Calculated properties

## TiTaC2 [Pmmn], substitutional W impurity at the Ti site (W_Ti), 1/8 substitution
PBEsol results
ΔE_sub: 1.88 eV

## (010) ordered Cs0.5Rb0.5 surface [P21/m], 21.0-Å-thick slab
PBEsol results
surface energy per unit area: 0.08 J/m2

## B1 ZnO
PBE0 results
computed electronic band gap: 3.40 eV
experimental value: ZnO (wurtzite, P63mc): band gap = 3.35 eV (300 K, direct)

## Li2CdPb [Fm-3m], Hg substituting for Cd, 1 in 8
PBE results
ΔE_sub: -0.18 eV

## Li2AuCd [Fm-3m], neutral Cd-on-Au antisite, 32-atom cell
r2SCAN results
average outward displacement of the defect's nearest neighbors: 0.067 angstrom
max. displacement of host atoms: 0.067 angstrom

## (100) Ga2BAsSb2 surface [Imm2], 4.0-Å-thick slab
PBEsol results
E_vac − E_VBM: 4.83 eV

## (010) ordered Ga0.75Al0.25N surface [Cm], 6.3-Å-thick slab
HSE06@PBE results
computed electronic band gap: 3.42 eV
experimental value: Ga0.75Al0.25N (alloy): optical gap = 4.2 eV (film, nanostructure, 10 K, approximate absorption edge, waveguide layer in GaN quantum dot heterostructure, photoluminescence excitation)

## Li2PdPt2SN8 [C2/m]
PET-MAD-S 1.6 (machine-learned potential) results
ΔEf: 0.71 eV/atom

## Sc2YAlSi4O14 [C2]
r²SCAN0 results
computed electronic band gap: 7.38 eV

## CoCuAl, (100)-oriented slab, approximately 7 Å thick
vdW-DF results
remark: doubtful
near-Fermi-level density of states (DOS, window half-width ≈ 0.2 eV): 0.967 states/eV per atom

## 4H-SiC, substitutional Al impurity at the Si site (Al_Si) (site 1 of 2), 1/16 substitution
optB88-vdW results
remark: doubtful: it includes the strain energy of another functional's geometry
ΔE_sub: 1.33 eV

## RuZrTiN3 [P3m1]
PBEsol results
near-Fermi-level density of states (DOS, window half-width ≈ 0.4 eV): 0.358 states/eV per atom